Calculated properties

Formula, Space group, Case, Functional, Remark, Result
the reaction SiH2I2* → SiHI2* + H* on Si-terminated CoSi2(111) precovered with 5.4 Co per nm², -, 1.12 nm² cell, harmonic transition-state theory on rev-vdW-DF2, this method missed its lab check on clean surfaces' barriers; no saddle was found on the path, "log10 of the backward rate constant in site⁻¹ s⁻¹ at 300 °C and unit coverages 7.1; log10 γ at 300 °C, γ = reaction probability per gas-surface collision 0.0"
N2O* dissociation to NO* + N* on CH3/Ru(0001) with 5.9 CH3 species/nm², -, simulation cell of 1.02 nm² in the surface plane, optB88-vdW//rev-vdW-DF2, the same calculation in rev-vdW-DF2 missed its lab check on clean surfaces' barriers, "activation energy (Ea) relative to the adsorbed reactant state 0.25 eV; reverse activation barrier from the separately adsorbed products 2.28 eV; apparent activation energy relative to the gas-phase reactant -1.07 eV; ΔΔE_TS (covered − clean, each vs. gas phase) 0.08 eV"
Ruddlesden-Popper-type Sr4Ti3O10 with lead substituting for 1 of the strontium atoms in 2 formula units, -, "stress-free, space group P1, the ideal Ruddlesden-Popper cell's axes a ≤ b, single domain at 0 K and fixed strain", PBEsol, "the same calculation in r2SCAN+rVV10 missed its lab check; a very soft mode makes the permittivity uncertain along one axis; functionals disagree over twofold along one direction; the cell is polar, so this may be a frozen ferroelectric's response", mean static dielectric constant ε0 310; εa(0) 620; εb(0) 246; static dielectric constant along c 60.9
"a-InGaZnO4 (low density, 5.24 g/cc)", -, "Ga atom (neighbours O at 1.82, 1.83 and 1.92 Å; nearest metal Zn at 2.85 Å; 1.75 Å from the defect) with the most spin in its sphere at an O vacancy holding one H (charge 0; as H on metal; the missing O was bonded to 1 In, 1 Ga and 1 Zn; nearest metals In at 1.5 Å, Ga at 1.8 Å, Zn at 2.2 Å, Zn at 3.4 Å and Zn at 3.5 Å)", r2SCAN, a learned potential made the glass; this form is never the stable one in HSE06, site-projected s spin magnetisation (PAW sphere) 0.072 electrons; p-orbital spin population in the atom's PAW sphere 0.078 electrons; d-orbital spin population in the atom's PAW sphere 0.013 electrons
bixbyite In2O3, -, "(O_i + Mo_In) complex, charge +3, on the In site with 6 O at 2.13 to 2.23 Å, atom: O with 1 O at 1.46 Å, 1 Mo at 2.01 Å and 1 In at 2.23 Å, part of the defect", r2SCAN, -, ground-state Bader charge of O -0.58 e; Bader charge difference Δq of O (defective minus pristine crystal) 0.71 e
sulfur substituting for silicon with added hydrogen close to the interface between Si3N4 and Si(001), -, "3.3 Å deep in Si, measured from interface 1", HSE06, one site in one model; shallow levels aren't counted; includes a wider rearrangement of the stack, "stable defect charge at EF − EV = 0, with EV that of Si 1 e; stable charge state with the Fermi level at the conduction band minimum of Si -1 e"
m-ZrO2, -, "Ti_Zr defect, charge -1, spin 1/2, about C1 symmetry, nucleus: Zr with 7 O at 2.08 to 2.27 Å, 3.45 Å from the atom with the most spin", r2SCAN on HSE06 geometries, hardly checked against measurements for such a metal; the isotropic part is numerically unsure by about 3 MHz; the isotropic part lacks core polarization; in a test radical the isotropic part was over 25% off the all-electron value, a_iso(⁹¹Zr) -3.20 MHz
Al/Mo co-doped tetragonal HfO2 (P42/nmc) with 12.5% Al and 6.25% Mo on the cation sites, -, "zero stress, one Hf26Al4Mo2O64 special quasirandom structure (SQS)", r2SCAN, "not checked against measurements; the tetragonal cell is distorted, and is tetragonal only on average", average high-frequency dielectric constant ε∞ 4.70
"Mo(211) surface carrying 6.2 adsorbed sulfur atoms per nm², with no termination before adsorption", -, "reaction H2S(g) → S(surface) + H2(g), lateral cell area of 0.97 nm²", r2SCAN+rVV10, this method missed its lab check; r2SCAN+rVV10's magnetism here may be an artefact, "integral reaction energy at this coverage, averaged from zero coverage -2.88 eV"
zinc-blende Si0.5Ge0.5, -, "(Ga_Si + Ga_Si) complex, an ordered alloy, charge -1, spin 1/2, about C2v symmetry, nucleus: Ge with 2 Si at 2.37 Å and 2 Ga at 2.44 Å, with the most spin", HSE06, the cell is far too small for this state, atomic spin population (Voronoi partitioning) 0.112 electrons; l = 0 projected spin population in the atom's PAW sphere 0.001 electrons; p-orbital spin population in the atom's PAW sphere 0.070 electrons; d-orbital spin population in the atom's PAW sphere 0.002 electrons
"surface reaction SiH2I2(ads) → SiHI2(ads) + H(ads) on CoSi(100) (Co/Si termination, Co precoverage 20.5 nm⁻²)", -, simulation cell of 1.17 nm² in the surface plane, harmonic transition-state theory on rev-vdW-DF2, this method missed its lab check on clean surfaces' barriers; an adsorbed state may be short-lived; the saddle is mainly another motion than the bond's breaking; further bonds break past the saddle, log10 of the backward rate constant in site⁻¹ s⁻¹ at 300 °C and unit coverages -2.5
amorphous In-Ga-Zn oxide (In:Ga:Zn = 2:3:1), -, "O atom (bonded to 1 In, 1 Ga and 1 Zn at 1.90 to 2.09 Å), defect-free, quenched sample 6", HSE06 on r2SCAN geometries, such values missed their lab check; a learned potential made the glass, ¹⁷O C_Q 3.89 MHz
gaseous CFI3, -, name: fluorotriiodomethane, binary-encounter-Bethe (BEB) theory on G0W0 levels//ωB97X-D3(BJ), not checked against measurements, total electron ionization cross section at 70 eV 18.5 Å²; total electron ionization cross section at 100 eV 17.3 Å²; total electron ionization cross section at 200 eV 13.0 Å²; total electron ionization cross section at 500 eV 7.32 Å²; total electron ionization cross section at 1000 eV 4.37 Å²
HBr on clean RuO2(110), -, "coverage 0.85 per nm², reacted: split into Br (on Ru) and H (on O), 1 Br-H bond opened", vdW-DF2, -, "min. d(Br–Ru), adsorbate Br to surface Ru 2.55 Å"
anatase TiO2 co-doped with 1 Er on Ti and 1 F on O sites per 16 formula units, -, "stress-free Pm cell, most stable ordering found, in the frame of the ideal anatase cell with a ≤ b", r2SCAN+rVV10, "not checked against measurements; functionals disagree on whether it's polar; the cell is polar, so this may be a frozen ferroelectric's response; includes local shifts around the defects", P_ion (formal charges) 2.1 μC/cm²
TiSi2, Fddd, "Ir impurity, element-rich limits at μi = μi(pure element) or where a vacancy formation energy reaches zero, other compounds neglected", RPBE on r2SCAN geometries, the same calculation in r2SCAN missed its lab check; this route is in doubt, "activation energy for Ti-vacancy-mediated diffusion at equilibrium under Ti-rich conditions, referenced to the most stable site 7.80 eV; activation energy for Si-vacancy-mediated diffusion at equilibrium under Ti-rich conditions, referenced to the most stable site 1.68 eV; activation energy for Ti-vacancy-mediated diffusion at equilibrium under Si-rich conditions, referenced to the most stable site 5.64 eV; activation energy for Si-vacancy-mediated diffusion at equilibrium under Si-rich conditions, referenced to the most stable site 4.17 eV"
HfB2, P6/mmm, interstitial Mo (Mo_i) diffusion, r2SCAN, -, magnetic moment of Mo in the lowest-energy state 0 μ_B; defect relaxation volume in the ground state 30.8 Å3; closest Mo-B contact in the lowest-energy structure 1.96 Å; closest Mo-Hf contact in the lowest-energy structure 2.47 Å
layered hexagonal (held flat) GaN with Zn on 16.7% of the cation sites and Si on 16.7% of the cation sites, -, "clamped to the wurtzite phase's (0001) plane at -2% biaxial strain, one quasi-random Ga32Zn8Si8N48 cell", HSE06 on r2SCAN+rVV10 geometries, not checked against measurements, VBM relative to the wurtzite film's VBM (anion-aligned) -0.34 eV; anion-aligned CBM shift from the wurtzite film -0.42 eV
isolated TiO2(100) slab of 6 cation planes built from the α-PbO2-like Pbcn phase, -, "top and bottom surfaces each with 3 H2O added per 27 Å², Miller indices of the 4.5 × 5.5 × 4.9 Å cell", r2SCAN on r2SCAN+rVV10 geometries, the same calculation in r2SCAN+rVV10 missed its lab check, "surface energy σ (mean of both faces, relative to the crystal and free H2O at 0 K) -0.4 J/m2; E_ads per H2O on the clean slab (negative if exothermic) -1.042 eV"
amorphous HfO2 with 6.7 OH/nm², -, "band of the torsion of OH bonded to Hf (one mode per cell) at the reacting site before the step O-H* + MoO2Cl2 → O-MoO2Cl* + HCl, lateral cell size 1.2 nm²", PBEsol, "not checked against measurements; one small patch, and a learned potential made the glass", infrared band strength per cell for out-of-plane polarisation 24 km/mol
beta-Ga2O3, C2/m, "In on Ga's site next to interstitial H, charge +1, on the Ga site with 6 O at 1.94 to 2.07 Å, atom: O with 1 H at 1.00 Å, 2 Ga at 1.93 to 2.12 Å and 1 In at 2.26 Å, 1.0 Å from the defect", HSE06 ΔSCF on r2SCAN geometries, such values missed their lab check, O 1s core-level shift relative to the same site in the perfect crystal 2.43 eV; O 1s core-level binding energy shift relative to the average over O sites in the perfect crystal 2.20 eV
hydrogen interstitial defect in amorphous In-Hf-Zn oxide of metal composition In:Hf:Zn = 3:1:2, -, "O-In2Zn2 sites, averaged", r2SCAN, a learned potential made the glass; not checked against measurements, "relative energy with respect to the average oxygen site, charge +1 0.02 eV"
conversion of adsorbed CH3OH to adsorbed CH2OH plus adsorbed hydrogen on Ir(211) covered beforehand by 1.6 hfac per nm², -, "1.82 nm² cell, hfac: hexafluoroacetylacetonate", rev-vdW-DF2, -, "C-H bond length in the transition state (breaking bond) 1.43 Å; modulus of the imaginary harmonic frequency of the transition structure on a rigid slab 734 cm^-1; Bader charge on the adsorbate in the transition state (net) 0.15 e; ZPE correction to Ea,fwd -0.15 eV"
B-Nb2O5, C2/c, Ir_Nb defect, r2SCAN, the spin is unsure, "no. of unpaired e⁻ (charge -2) 0.0; on-site magnetic moment of Ir in the +3 charge state, integrated over the PAW sphere 0.36 μ_B; on-site magnetic moment of Ir in the +2 charge state, integrated over the PAW sphere 0.86 μ_B; on-site magnetic moment of Ir in the +1 charge state, integrated over the PAW sphere 1.37 μ_B; on-site magnetic moment of Ir in the 0 charge state, integrated over the PAW sphere 1.02 μ_B; on-site magnetic moment of Ir in the -1 charge state, integrated over the PAW sphere 0.60 μ_B"